Sc4V23NiGe24(0 0 1) slab (space group C2), spin-paired calculation
functional: DFT-PBEsol
surface energy σ: 2.03 J m-2